DFT results

HSE06 run on Ca₃Ni₄In₄ (I-43m, no. 217), (001) slab, 7.7 Å film finished: work function = 4.0 eV
PBEsol run on Mg₃CdZn₂S₆ (R3m, no. 160), neutral Vac_Zn (site 1 of 2), 48-atom cell, from the pure elements finished: formation energy = 4.4 eV
r²SCAN run on MoPt₃Cu₂ (P4/mmm, no. 123), (101) slab, 10.7 Å film finished: surface energy = 2.2 J/m²
r²SCAN run on MgLa₂Al (P4/mmm, no. 123) finished: calculated band gap = 0.0 eV
PET-OMAD-S (machine-learned potential) run on AgTaSe₃ (Cmcm, no. 63) finished: formation energy = -0.5 eV per atom
PBEsol run on Y3Pt2AuZn3, (10-10) film, about 13 Å thick finished: density of states within about 0.2 eV of the Fermi level = 0.705 states/eV per atom
PBEsol run on Li3NbO4 (Pmn21) finished: static dielectric constant = 7; vs measured: Li3NbO4 (phase not stated): static permittivity = 15.8 (ceramic, at microwave frequency, sintered at 930 °C for 2 h)
HSE06 run on dicopper tin trisulfide (Cu₂SnS₃) (Imm2, no. 44), (010) slab, 17.1 Å film finished: electron affinity = 4.7 eV
PBEsol run on magnesium fluoride (MgF₂), thin (110)-oriented layer, about 10 Å thick, with Br for the outermost F finished: ionization energy = 4.9 eV
PET-MAD-S 1.6 (machine-learned potential) run on SnGe₁₁ (R3, no. 146), neutral Ge_Sn, 48-atom cell, Sn-rich finished: formation energy = -0.2 eV
r2SCAN+D3(BJ) run on Zr₃NbTe₈ (R-3m, no. 166), Al_Nb, 1 in 4 finished: density of states within about 0.4 eV of the Fermi level = 0.386 states/eV per atom
MACE-MPA-0 (machine-learned potential) run on Cd3Y3Au2Ag (P-62m) finished: bulk modulus = 71 GPa
PET-OMAD-S (machine-learned potential) run on Si₁₁Ge (C2, no. 5) finished: bulk modulus = 73 GPa
HSE12 run on CdZn2STe2 (P3m1), (11-20) surface, 6.4 Å film (remark: doubtful: it includes the strain energy of another functional's geometry) finished: surface energy = 0.3 J/m²
HSE06 run on TiTaMo₄ (Cmmm, no. 65) (remark: doubtful: it includes the strain energy of another functional's geometry) finished: formation energy = -0.2 eV per atom
LDA run on rock-salt neptunium monosulfide finished: density of states within about 0.2 eV of the Fermi level = 3.099 states/eV per atom, mean Fermi velocity = 1.063 10⁵ m/s, spin polarisation near the Fermi level = 79.51 %, largest spin moment on one atom = 3.117 μB; vs measured: ordered moment = 0.9 μB (NaCl type, for Np)
r²SCAN run on ordered W₁.₅Mo₁.₅CrN₄ (P3m1, no. 156), C_N (site 8 of 8), 12.5% C finished: density of states within about 0.4 eV of the Fermi level = 0.444 states/eV per atom
HSE06 run on Ca4BiTe2I (I4/mmm), (100) surface, 12.7 Å film finished: calculated band gap = 1.9 eV
LAK run on BaSr₂O₃ (Immm, no. 71) finished: calculated widest gap near the Fermi level = 2.985 eV, calculated gap between filled and empty levels = 2.985 eV
optB86b-vdW run on Pd₆CdGa (P-6m2, no. 187) finished: volume = 15 Å³ per atom
r²SCAN run on Pd4Pt4Sn (I4/mmm) finished: calculated band gap = 0.0 eV
r2SCAN+D4 run on IGZO (InGaZnO₄) (R3m, no. 160), Hg_In, 1 in 4 finished: net spin moment of the cell = 1 μB, largest spin moment on one atom = 0.178 μB
PBEsol run on Ti₆MnIn₂ (P-62m, no. 189), Zn_In, 1 in 6 finished: substitution energy = 0.5 eV
SevenNet-0 (machine-learned potential) run on ZrAuCu₂Ni₂ (Imm2, no. 44) finished: transverse speed of sound in a polycrystal = 2.079 km/s, elastic Debye temperature = 290.8 K
PBEsol run on Pd7Au5 (C2/m) finished: formation energy = 0.0 eV per atom
r²SCAN run on Rb₂CuAuI₂Br₄ (Fmmm, no. 69) finished: hole mass (harmonic mean over directions) = 0.268 m_e
PBEsol run on MgZrPdCu (F-43m, no. 216) finished: formation energy = -0.4 eV per atom
r²SCAN run on Hf₂Ta₃VC₆ (C2/m, no. 12), neutral Bᵢ, 36-atom cell finished: largest shift of a host atom = 0.551 Å
rev-vdW-DF2 run on HfZr₂Se₃Te₂S (Cm, no. 8) finished: density of states within about 0.4 eV of the Fermi level = 0.227 states/eV per atom, energy of mixing from HfZr2Se3Te3 and HfZr2Se3S3 in the Cm structure = 9.889 meV/atom
r²SCAN run on Mg₅AgIn₄ (P4/mmm, no. 123), neutral Mg_Ag, 40-atom cell (remark: doubtful) finished: density of states within about 0.4 eV of the Fermi level = 0.320 states/eV per atom
r²SCAN run on Hf₂Ge (P-62m, no. 189), neutral Vac_Ge (site 2 of 2), 27-atom cell finished: mean outward shift of the defect site's first shell of neighbours = 0.008 Å, largest shift of a host atom = 0.175 Å
PBEsol run on bcc tantalum finished: density of states within about 0.4 eV of the Fermi level = 1.327 states/eV per atom